- methylated amorphous SiO2 with 2.8 Si-CH3/nm² and 1.4 OH/nm² (model of SiOCH), reaction O-[C3H9Si]* + AlH3(NMe3) → O-AlH2(NMe3)* + [C3H9Si]H (AlH3(NMe3) = trihydrido(trimethylamine)aluminium) at a full inhibitor layer of (dimethylamino)trimethylsilane (bound by SiMe3(NMe2) + H* → SiC3H9* + C2H7N; 0.7 per nm²), 1.45 nm² of surface per supercell: r2SCAN+rVV10 (remark: an unconfirmed saddle; one patch of a glass that a learned potential made; the slab may have a lower form) Bader partial charge on the reacting O atom in the transition-state structure -1.71 e, Bader partial charge on the reacting Si atom in the transition-state structure 2.97 e, Bader partial charge on the reacting Al atom in the transition-state structure 2.40 e, Bader partial charge on the reacting H atom in the transition-state structure -0.78 e
- amorphous HfO2 with 6.7 OH per 100 Å² of surface, reaction [C5H9O2]* + HfCl4 → Cl* + [C5H9O2]HfCl3* at a full inhibitor layer of pivalic acid (bound by tBuCOOH + OH* → C5H9O2* + H2O; 3.3 per nm²), 1.19 nm² of surface per supercell: r2SCAN+rVV10 (remark: one patch of a glass that a learned potential made) Bader partial charge on the reacting O atom in the transition-state structure -1.30 e, Bader partial charge on the reacting Cl atom in the transition-state structure -0.67 e
- clean Ru(0001) surface, reaction RuO4 → RuO3* + O* at a full inhibitor layer of (dimethylamino)dimethyl(octyl)silane (bound by SiMe2(nOct)(NMe2) → SiC12H28N* + ½ H2; 1.9 per nm²), less one molecule per cell,, 1.57 nm² of surface per supercell: r2SCAN+rVV10 (remark: the reference layer relaxed to a lower form) Bader partial charge on the reacting O atom in the transition-state structure -0.92 e
- amorphous WO3 with an OH density of 4.1 nm⁻², as a model of native W oxide, reaction O-[C5H13O2Si]* + MoO2Cl2 → O-MoO2Cl* + [C5H13O2Si]Cl at a full inhibitor layer of trimethoxy(propyl)silane (bound by Si(nPr)(OMe)3 + H* → SiC5H13O2* + CH4O; 2.0 per nm²), 1.46 nm² of surface per supercell: r2SCAN+rVV10 (remark: an unconfirmed saddle; one patch of a glass that a learned potential made) Bader partial charge on the reacting O atom in the transition-state structure -1.16 e, Bader partial charge on the reacting Si atom in the transition-state structure 3.19 e, Bader partial charge on the reacting Mo atom in the transition-state structure 2.60 e, Bader partial charge on the reacting Cl atom in the transition-state structure -0.58 e
- amorphous Al2O3 with 7.2 OH per 100 Å² of surface, reaction [C8H11O2Si]* + Mo(CO)6 → [C8H11O2Si]Mo(CO)5* + CO at a full inhibitor layer of trimethoxy(phenyl)silane (bound by SiPh(OMe)3 + H* → SiC8H11O2* + CH4O; 1.8 per nm²), less one molecule per cell,, 1.11 nm² of surface per supercell: r2SCAN+rVV10 (remark: one patch of a glass that a learned potential made; the slab has a lower form) Bader partial charge on the reacting O atom in the transition-state structure -1.39 e, Bader partial charge on the reacting Mo atom in the transition-state structure 1.46 e, Bader partial charge on the reacting C atom in the transition-state structure 1.15 e